[r2SCAN on r2SCAN+rVV10 geometries] pristine Ir(111), C atom (bonded to O and Co, and to Ir of the surface; one of 4 alike) of intact adsorbed dicobalt hexacarbonyl tert-butylacetylene, adsorbed at an areal density of 0.63/nm² (remark: partly dissociated, with a bond stretched by over 18%; at best metastable, as a reacted form is lower): net Bader charge of the carbon atom in the ground state = 0.84 e, Bader charge of C with the core hole (hole charge included) = 0.16 e, number of electrons gained by the adsorbate on core-hole formation from Bader analysis, which overestimates the charge transfer = 1.04, initial-state C 1s CLS range over like atoms (max − min) = 0.24 eV
[rev-vdW-DF2//r2SCAN+rVV10] tetragonal SrTiO3(001) exposing a bare TiO2 surface plane, etch step ClF3(g) → Cl (on 2 O) + 3 F (each on 1 Ti) (ClF3 breaking its Cl-F bond), lateral cell area of 1.21 nm² (remark: not checked against measurements): E_ads of the reactant prior to reaction (more negative = stronger binding) = -2.18 eV, E(product) − E(separated reactants) = -4.94 eV
[rev-vdW-DF2] bare Co(0001) surface, band of the symmetric Hf-Cl stretch of Cl bonded to Hf (one mode per cell) at the reacting site after the step HfCl4 → HfCl3* + Cl*, lateral cell size 0.8 nm² (remark: the product may have lower forms): avg. bond length (stretching bonds) = 2.377 Å
[RPBE] single W adatom on clean NiAl(110) (remark: the same calculation in r2SCAN+rVV10 missed its lab check on metal adatoms): adsorption energy relative to the free atom (negative = bound) = -3.729 eV
[ωB97M-V without VV10//ωB97X-D3(BJ)] gaseous Pt(NH2)(acac), name: (acetylacetonato)(amido)platinum (remark: not checked against measurements): average static electronic dipole polarizability = 18.4 Å^3
[DD-PBE0 on HSE06 geometries] bixbyite yttrium(III) oxide, Ca–vacancy complex (Ca(Y)–V(O)), S = 1/2 center of charge 0 and roughly C1 symmetry, on the Y site coordinated by 6 O at 2.28 Å on average: spin population summed over all Ca atoms = 0.14 electrons, spin population summed over all O atoms = 0.26 electrons, spin population summed over all Y atoms = 0.60 electrons
[RPBE ΔSCF on r2SCAN+rVV10 geometries] pristine Cu(111), S atom (bonded to 2 C, and to 2 Cu of the surface) of intact adsorbed Et2S, adsorbed at an areal density of 1.14/nm² (remark: its lab check passed, but had no case like this): S 2p3/2 core-level binding energy relative to EF (calibrated against one experimental peak) = 163.69 eV
[r2SCAN molecular dynamics] clean Mo(100) + 7.6 N/nm², recoil ejection of N from the surface, nitrogen at a depth of 0.03 Å from the slab's highest atom, attached through 4 N–Mo bonds, recoiling perpendicularly outward, 0 K, 0.79 nm² cell (remark: this method missed its lab check on differences between elements' cohesive energies; from the kinematics of one elastic head-on hit from behind, so not a sputtering threshold): binary-collision lower limit on the He ion energy needed for the threshold recoil = 10.7 eV, binary-collision lower limit on the Ne ion energy needed for the threshold recoil = 7.61 eV, binary-collision lower limit on the Ar ion energy needed for the threshold recoil = 9.58 eV, binary-collision lower limit on the Kr ion energy needed for the threshold recoil = 15.0 eV, binary-collision lower limit on the Xe ion energy needed for the threshold recoil = 21.1 eV, electron beam energy at the knock-on threshold = 45.0 keV
[HSE] boron nitride [F-43m, #216], C–C complex (C(B)–C(B)), charge -1, spin 1/2, about C1 symmetry, nucleus: B with 4 N at 1.55 to 1.61 Å, 2.65 Å from the atom with the most spin (remark: this charge is never the stable one): net spin within the atom's Voronoi cell = 0.015 electrons, s-projected spin magnetization within the atom's PAW sphere = 0.004 electrons, site-projected net spin of p character (PAW sphere) = 0.011 electrons
[r2SCAN+rVV10] hydroxylated (0001) surface of α-Al2O3 at a bridging OH coverage of 15.3 nm⁻², band of the rock of CH3 bonded to C (mixed with the twist of CH2 bonded to C and Zn; the higher in wavenumber of 2 such; one mode per cell) at the reacting site after the step O-SiMe3* + ZnEt2 → O-ZnEt* + SiMe3Et (earlier: SiMe3(NMe2) binds at O-H and loses NMe2 as HNMe2), lateral cell size 1.4 nm² (remark: the product may have lower forms): fraction of the band's vibrational character from the assigned motion = 45 %
[r2SCAN ΔSCF on r2SCAN+rVV10 geometries] beta-Si3N4 (0001) (clean surface), C atom (in C5MoO5; bonded to O and Mo; one of 3 alike) of reacted Mo(CO)6 (split into C5MoO5 (on N and Si) and CO (on N and Si)), adsorbed at an areal density of 0.67/nm² (remark: not checked against measurements; the surface is metastable, as it has a lower form; other products may be lower): core-electron binding-energy shift of C 1s relative to C bonded to O and Mo in molybdenum hexacarbonyl vapour = -1.36 eV, initial-state part of the C 1s shift (relative to C bonded to O and Mo in gaseous hexacarbonylmolybdenum) = -0.14 eV, final-state (screening) part of the C 1s shift (relative to C bonded to O and Mo in gaseous hexacarbonylmolybdenum) = -1.22 eV
[r²SCAN] wurtzite GaN [P63mc], Fe on Ga's site next to interstitial H, net spin 5 μB at charge +1 and 4 μB at charge 0, in a metastable form at charge +1 (remark: the carrier changes its orbital on the way; one vibration describes it poorly; such barriers missed their lab check, and real ones can be far lower): Eb,p (classical, CC diagram, q = 0 before capture) = 0.04 eV
[r2SCAN+rVV10] Al0.75Sc0.25N in the flat-layer P6_3/mmc-type hexagonal structure (planarity imposed), with Ca on 8.33% and Hf on 8.33% of cation sites, stress-free, Al28Sc12Hf4Ca4N48 SQS supercell, one configuration (remark: not checked against measurements): energy difference from the wurtzite phase, E − E_wurtzite = 78.0 meV per formula unit
[PBEsol on r2SCAN+rVV10 geometries] shorted FeCAP made of (001)-oriented Pca21 ZrO2 and (111)-oriented, titanium-terminated TiN electrodes, 8 cation planes thick, rock-salt TiN strained to fit the film, abrupt single-domain model, polarization counted from cubic fluorite, with 1 O removed for each outermost cation at its top interface, polarized toward the top interface (remark: not checked against measurements; a band edge is near the Fermi level in r2SCAN+rVV10, so carriers may spill into the film; the film became distorted at an interface): out-of-plane electric field in the film (negative when opposite to the polarization) = -3.2 MV/cm
[ωB97M-V//ωB97X-D3(BJ)] protolysis WO2Cl2 + (CH3)3CNH2 → WO2((CH3)3CNH)Cl + HCl (gas phase) (remark: this method missed its lab check on activation energies): activation enthalpy at 298 K relative to the separated reactants on the singlet surface = 32.1 kJ/mol
[ωB97M-V//ωB97X-D3(BJ)] the gas-phase ligand exchange Cu(acac)2 + Si2H6 → CuH(acac) + CH3C(O)CHC(CH3)OSiH2SiH3, acac: acetylacetonate (remark: not checked against measurements; the saddle lies below the separated products; a lower saddle may exist): 298 K activation enthalpy for the doublet channel measured from the separated-reactant asymptote = 79.1 kJ/mol